Simulation summary

With r2SCAN meta-GGA, we obtain for N at the fcc Cu Σ19(331)[1-10] symmetric tilt grain boundary (area per solute atom of 1.11 nm²) (remark: only its sign was checked against measurements) a Δ(2γ_int) per solute atom in the Rice-Wang model, solute in the as-cleaved position (negative = embrittling) of -0.34 eV and a Δ(2γ_int), solute left at its as-cleaved site of -0.05 J/m2.